DFT results

Formula & System & Theory & Remark & Pt 4f7/2 BE (vs. E_F, one-point calibration to experiment) [eV] & Binding energy offset of the platinum 4f7/2 photoemission peak from the substrate's own peak [eV] & Initial-state Pt 4f7/2 chemical shift referenced to the substrate signal [eV] & Pt 4f7/2 core-level shift from the substrate line (final-state part only) [eV] \\
\hline
pristine Pt(111) & surface Pt atom (bonded to 2 H and 9 Pt; 0.1 Å above the adsorbate-free surface's top heavy atom) beside reacted SiH4 (split into SiH (on Pt) and 3 × H (on Pt)), coverage = 0.94/nm2 & r²SCAN ΔSCF on r²SCAN+rVV10 geometries & its lab check passed, but had no case like this; other products may be lower & 71.03 & -0.03 & -0.31 & 0.28 \\